When TcRb2Cl4F2 (C2/m, monoclinic) is calculated with r2SCAN+rVV10 shifted to the HSE06 gap, the n(589 nm) at 50° from the a axis is 1.69, the index of refraction at 589 nm for light polarized 39° from the c-axis is 1.88 and the refractive index at 589 nm in a direction 3° from the b axis is 1.91.

When V5Mo2Al2 (P-1) is calculated with DFT (r2SCAN), the resistivity–mean free path product along the worst axis is 23.9 ×10⁻¹⁶ Ω m².

When Ti3Mn2 (P4/mmm) is calculated with DFT (r2SCAN), the interband ε_2 at 3 eV is 21 and the interband ε_2 at 5 eV is 9.6.

When ordered TiNBr0.5Cl0.5 (Pmm2, orthorhombic) is calculated with r2SCAN+rVV10, the Ti 3d orbital occupancy per atom is 2.2, the occupied Ti 3d band center relative to the valence band maximum is -3.50 eV, the N 2p orbital occupancy per atom is 4.1, the occupied N 2p band center relative to the valence band maximum is -3.27 eV, the Br 4p orbital occupancy per atom is 5.3 and the occupied Br 4p band center relative to the valence band maximum is -2.39 eV.